the aqueous conversion of [Zn(C6H15NO3)(H2O)2]²⁺ (distorted octahedral, singlet, ligand bound by 3 alcohol OH and 1 amine N, protonated at coordinated alcohol O ×3) to [Zn(C6H15NO3)(H2O)3]²⁺ (octahedral, singlet, ligand bound by 2 alcohol OH and 1 amine N, protonated at alcohol O and coordinated alcohol O ×2) (balanced by liquid water; ligand, in any protonation state: triethanolamine) was studied in PBE0-D3(BJ)/SMD//B3LYP-D4 with no outer waters (remark: not checked against measurements), where its change in standard Gibbs free energy at 25 °C equals 7.6 kJ/mol.
Within ωB97M-V/SMD//B3LYP-D4 with no outer waters, the aqueous conversion of [Cu(C6H5N3)2(H2O)4]²⁺ (octahedral, doublet, ligand bound by 2 ring N, protonated at ring N ×2) to [Cu(C6H5N3)2(H2O)2]²⁺ (square planar, doublet, ligand bound by 2 ring N, protonated at ring N ×2) (balanced by liquid water; ligand, in any protonation state: benzotriazole) (remark: not checked against measurements) is found to have a change in standard Gibbs free energy at 25 °C of 17.9 kJ/mol.
the aqueous conversion of [NiBr2(H2O)4] (octahedral, triplet) to [NiBr2(H2O)3] (square pyramidal, triplet) (reaction balanced with liquid water) was studied in LC-ωPBE-D3(BJ)/SMD//B3LYP-D4 with no outer waters (remark: not checked against measurements), where its change in standard Gibbs free energy at 25 °C equals 12.4 kJ/mol.
Within LC-ωPBE-D3(BJ)/SMD//B3LYP-D4 with no outer waters, the aqueous conversion of [Ni(H2O2)(O2)(H2O)4]⁺ (octahedral, quartet, ligand bound by 1 O and 1 OH, protonated at O and coordinated O) to [Ni(H2O2)(O2)(H2O)3]⁺ (octahedral, doublet, ligand bound by 2 O and 1 OH, protonated at O and coordinated O) (balanced by liquid water; ligand, in any protonation state: peroxide) (remark: not checked against measurements; a ligand is largely a radical, so the oxidation state is only formal) is found to have a change in standard Gibbs free energy at 25 °C of 62.9 kJ/mol.
the aqueous conversion of [Mn(C6H4O2)(OH)(H2O)2]⁻ (distorted trigonal bipyramidal, sextet, ligand bound by 2 phenolic O) to [Mn(C6H4O2)(OH)(H2O)]⁻ (tetrahedral, sextet, ligand bound by 2 phenolic O) (balanced by liquid water; ligand, in any protonation state: catecholate) was studied in PBE0-D3(BJ)/SMD//B3LYP-D4 with no outer waters (remark: not checked against measurements), where its change in standard Gibbs free energy at 25 °C equals -5.0 kJ/mol.
Within LC-ωPBE-D3(BJ)/SMD//B3LYP-D4 with no outer waters, the aqueous conversion of [TaO(C9H6NO)(OH)3]⁻ (distorted octahedral, singlet, ligand bound by 1 phenolic O and 1 ring N) to [Ta(C9H6NO)(OH)5]⁻ (octahedral, singlet, ligand bound by 1 phenolic O) (balanced by liquid water; ligand, in any protonation state: 8-hydroxyquinolinate) (remark: not checked against measurements) is found to have a change in standard Gibbs free energy at 25 °C of 36.5 kJ/mol.
Within PBE0-D3(BJ)/SMD//B3LYP-D4 with no outer waters, the aqueous conversion of [Ce(C3H3O4)(H2O)7]³⁺ (tricapped trigonal prismatic, singlet, ligand bound by 2 carboxyl O, protonated at carboxyl O) to [Ce(C3H3O4)(H2O)8]³⁺ (tricapped trigonal prismatic, singlet, ligand bound by 1 carboxyl O, protonated at carboxyl O) (balanced by liquid water; ligand, in any protonation state: malonate) (remark: not checked against measurements) is found to have a change in standard Gibbs free energy at 25 °C of 4.6 kJ/mol.
Within LC-ωPBE-D3(BJ)/SMD//B3LYP-D4 with no outer waters, the aqueous conversion of [CeF2(OH)(H2O)5]⁺ (dodecahedral, singlet) to [CeF2(OH)(H2O)3]⁺ (octahedral, singlet) (balanced by liquid water) (remark: not checked against measurements) is found to have a change in standard Gibbs free energy at 25 °C of -18.3 kJ/mol.
Within r2SCAN-D4/SMD//B3LYP-D4 with no outer waters, the aqueous conversion of [MnBr(H2O)5]⁺ (octahedral, sextet) to [MnBr(H2O)6]⁺ (pentagonal bipyramidal, sextet) (reaction balanced with liquid water) (remark: not checked against measurements) is found to have a change in standard Gibbs free energy at 25 °C of 29.3 kJ/mol.
Within r2SCAN-D4/SMD//B3LYP-D4 with no outer waters, the aqueous conversion of [Fe(C6H19N4)(OH)(H2O)2]³⁺ (distorted octahedral, sextet, ligand bound by 3 amine N, protonated at amine N) to [Fe(C6H19N4)(OH)(H2O)2]³⁺ (octahedral, doublet, ligand bound by 3 amine N, protonated at amine N) (ligand, in any protonation state: triethylenetetramine) (remark: not checked against measurements) is found to have a change in standard Gibbs free energy at 25 °C of 26.0 kJ/mol.
the aqueous conversion of [Ce(H2PO4)2(H2O)6]⁺ (square antiprismatic, doublet, ligand bound by 2 phosphoryl O, protonated at phosphoryl O ×4) to [Ce(H2PO4)2(H2O)7]⁺ (tricapped trigonal prismatic, doublet, ligand bound by 2 phosphoryl O, protonated at phosphoryl O ×4) (balanced by liquid water; ligand, in any protonation state: phosphate) was studied in LC-ωPBE-D3(BJ)/SMD//B3LYP-D4 with no outer waters (remark: not checked against measurements), where its change in standard Gibbs free energy at 25 °C equals 11.7 kJ/mol.
the aqueous conversion of [Zr(C4H2O4)(OH)2(H2O)2] (distorted octahedral, singlet, ligand bound by 2 carboxyl O) to [Zr(C4H2O4)(OH)2(H2O)3] (capped trigonal prismatic, singlet, ligand bound by 2 carboxyl O) (balanced by liquid water; ligand, in any protonation state: maleate) was studied in ωB97M-V/SMD//B3LYP-D4 with no outer waters (remark: not checked against measurements), where its change in standard Gibbs free energy at 25 °C equals 19.7 kJ/mol.
Within r2SCAN-D4/SMD//B3LYP-D4 with no outer waters, the aqueous conversion of [Hg(C3H2O4)2(H2O)]²⁻ (distorted seesaw, singlet, ligand bound by 3 carboxyl O) to [Hg(C3H2O4)2(H2O)2]²⁻ (trigonal bipyramidal, singlet, ligand bound by 3 carboxyl O) (balanced by liquid water; ligand, in any protonation state: malonate) (remark: not checked against measurements) is found to have a change in standard Gibbs free energy at 25 °C of 10.4 kJ/mol.
Within LC-ωPBE-D3(BJ)/SMD//B3LYP-D4 with no outer waters, the aqueous conversion of [Ge(H2PO4)(OH)(H2O)] (trigonal pyramidal, singlet, ligand bound by 1 phosphoryl O, protonated at phosphoryl O ×2) to [Ge(HPO4)(H2O)] (trigonal pyramidal, singlet, ligand bound by 2 phosphoryl O, protonated at phosphoryl O) (balanced by liquid water; ligand, in any protonation state: phosphate) (remark: not checked against measurements) is found to have a change in standard Gibbs free energy at 25 °C of 25.0 kJ/mol.
the aqueous conversion of [NiF4(H2O)2]⁻ (octahedral, doublet) to [NiF4(H2O)]⁻ (square pyramidal, doublet) (reaction balanced with liquid water) was studied in r2SCAN-D4/SMD//B3LYP-D4 with no outer waters (remark: not checked against measurements), where its change in standard Gibbs free energy at 25 °C equals 17.2 kJ/mol.
the aqueous conversion of [Ni(C3H4N2)2(OH)(H2O)3]⁺ (octahedral, triplet, ligand bound by 2 ring N, protonated at ring N ×2) to [Ni(C3H4N2)2(OH)(H2O)]⁺ (square planar, singlet, ligand bound by 2 ring N, protonated at ring N ×2) (balanced by liquid water; ligand, in any protonation state: pyrazole) was studied in ωB97M-V/SMD//B3LYP-D4 with no outer waters (remark: not checked against measurements), where its change in standard Gibbs free energy at 25 °C equals 71.3 kJ/mol.
the aqueous conversion of [Te(C2H3O2)(OH)3(H2O)] (distorted square pyramidal, singlet, ligand bound by 1 carboxyl O) to [Te(C2H3O2)(OH)3] (seesaw, singlet, ligand bound by 1 carboxyl O) (balanced by liquid water; ligand, in any protonation state: acetate) was studied in r2SCAN-D4/SMD//B3LYP-D4 with no outer waters (remark: not checked against measurements), where its change in standard Gibbs free energy at 25 °C equals -3.4 kJ/mol.
Within PBE0-D3(BJ)/SMD//B3LYP-D4 with no outer waters, the aqueous conversion of [Mn(C3H2O4)(H2O)4]⁺ (octahedral, quintet, ligand bound by 2 carboxyl O) to [Mn(C3H3O4)(OH)(H2O)4]⁺ (octahedral, quintet, ligand bound by 1 carboxyl O, protonated at carboxyl O) (balanced by liquid water; ligand, in any protonation state: malonate) (remark: not checked against measurements) is found to have a change in standard Gibbs free energy at 25 °C of 26.4 kJ/mol.